At the r²SCAN level, an O atom (bonded to 1 In, 1 Ga and 2 Zn; 3.99 Å from the defect) at interstitial H (charge -1; as a hydroxyl; nearest metals In at 2.5 Å, Ga at 2.6 Å, Ga at 2.7 Å, In at 2.8 Å and Ga at 2.9 Å) in amorphous InGaZnO4 (remark: not checked against measurements; a learned potential made the glass; metals trap two of the electrons, and in HSE06 such forms are almost never as stable as charge +1; without the cell's charged background, about 0.2 eV higher per unit of positive charge; with the core hole its sign may differ) shows an initial-state O 1s binding energy relative to the average for oxygen in the defect-free film of 0.47 eV and an O 1s binding energy shift in the initial-state approximation, relative to the same atom without the defect of 0.25 eV. At the r²SCAN level, an O atom (bonded to 3 In and 1 Ga; 3.85 Å from the defect) at interstitial H (charge -1; as a hydroxyl; nearest metals Zn at 2.5 Å, Zn at 2.5 Å, In at 2.6 Å, In at 2.9 Å and In at 3.0 Å) in a-InGaZnO (In:Ga:Zn = 4:2:3) (remark: not checked against measurements; a learned potential made the glass; it may ionize in a larger cell; metals trap two of the electrons, and in HSE06 such forms are almost never as stable as charge +1; without the cell's charged background, about 0.2 eV higher per unit of positive charge; with the core hole its sign may differ) shows an initial-state O 1s binding energy relative to the average for oxygen in the defect-free film of -0.15 eV and an O 1s binding energy shift in the initial-state approximation, relative to the same atom without the defect of 0.03 eV. According to r²SCAN, an O atom (neighbours Ga at 1.94 Å (which has 4 O), Ga at 1.98 Å (3 O), In at 2.23 Å (6 O), In at 2.41 Å (5 O); 1.71 Å from the defect) at an O vacancy (charge 0; the missing O was bonded to 1 In and 2 Ga; nearest metals Ga at 1.4 Å, In at 1.9 Å, Ga at 2.0 Å, In at 3.5 Å and In at 3.6 Å) in amorphous In-Ga-Zn oxide (In:Ga:Zn = 4:1:1) (remark: not checked against measurements; a learned potential made the glass; with the core hole its sign may differ) has an initial-state O 1s binding energy relative to the average for oxygen in the defect-free film of 1.01 eV and an O 1s binding energy shift in the initial-state approximation, relative to the same atom without the defect of 0.81 eV. According to r²SCAN, an O atom (bonded to 3 In; 3.30 Å from the defect) at interstitial H (charge -1; as a hydroxyl; nearest metals In at 2.7 Å, In at 2.8 Å, In at 2.9 Å, Ga at 2.9 Å and Zn at 3.1 Å) in a-InGaZnO (In:Ga:Zn = 3:1:1) (remark: not checked against measurements; a learned potential made the glass; it may ionize in a larger cell; metals trap two of the electrons, and in HSE06 such forms are almost never as stable as charge +1; includes a lasting rearrangement of the glass; without the cell's charged background, about 0.2 eV higher per unit of positive charge; with the core hole its sign may differ) has an initial-state O 1s binding energy relative to the average for oxygen in the defect-free film of -0.56 eV and an O 1s binding energy shift in the initial-state approximation, relative to the same atom without the defect of -0.49 eV. At the r²SCAN level, an O atom (bonded to 3 Ga; 2.77 Å from the defect) at an O vacancy holding one H (charge +1; as H on metal; the missing O was bonded to 1 In and 2 Ga; nearest metals Ga at 1.7 Å, In at 2.0 Å, Ga at 2.8 Å, Ga at 2.9 Å and Ga at 3.3 Å) in a-InGaZnO (In:Ga:Zn = 2:3:1) (remark: not checked against measurements; a learned potential made the glass; without the cell's charged background, about 0.2 eV higher per unit of positive charge; with the core hole its sign may differ) shows an initial-state O 1s binding energy relative to the average for oxygen in the defect-free film of 0.72 eV and an O 1s binding energy shift in the initial-state approximation, relative to the same atom without the defect of -0.14 eV. At the r²SCAN level, an O atom (bonded to 4 In; 3.21 Å from the defect) at interstitial H (charge -1; as a hydroxyl; nearest metals In at 2.4 Å, In at 2.5 Å, In at 2.6 Å, In at 2.8 Å and In at 3.1 Å) in amorphous In2O3 (remark: not checked against measurements; a learned potential made the glass; the structure isn't a minimum in HSE06; metals trap two of the electrons, and in HSE06 such forms are almost never as stable as charge +1; includes a lasting rearrangement of the glass; without the cell's charged background, about 0.2 eV higher per unit of positive charge; with the core hole its sign may differ) shows an initial-state O 1s binding energy relative to the average for oxygen in the defect-free film of 0.65 eV and an O 1s binding energy shift in the initial-state approximation, relative to the same atom without the defect of 0.44 eV. According to r²SCAN, an O atom (bonded to 2 Ga and 2 Zn; 2.80 Å from the defect) at an O vacancy holding two H (charge 0; as two H on metals; the missing O was bonded to 1 Ga and 3 Zn; nearest metals Ga at 1.9 Å, Zn at 2.0 Å, Zn at 2.0 Å, Zn at 2.3 Å and Ga at 3.4 Å) in a-InGaZnO (In:Ga:Zn = 1:3:6) (remark: not checked against measurements; a learned potential made the glass; with the core hole its sign may differ) has an initial-state O 1s binding energy relative to the average for oxygen in the defect-free film of 0.65 eV and an O 1s binding energy shift in the initial-state approximation, relative to the same atom without the defect of -0.07 eV. According to r²SCAN, an O atom (bonded to 2 In and 2 Zn; 3.06 Å from the defect) at an O vacancy holding one H (charge +1; as H on metal; the missing O was bonded to 2 In and 2 Zn; nearest metals Zn at 2.0 Å, In at 2.3 Å, Zn at 2.4 Å, In at 2.5 Å and Zn at 2.9 Å) in a-InGaZnO (In:Ga:Zn = 5:1:6) (remark: not checked against measurements; a learned potential made the glass; without the cell's charged background, about 0.2 eV higher per unit of positive charge; with the core hole its sign may differ) has an initial-state O 1s binding energy relative to the average for oxygen in the defect-free film of 0.29 eV and an O 1s binding energy shift in the initial-state approximation, relative to the same atom without the defect of 0.23 eV.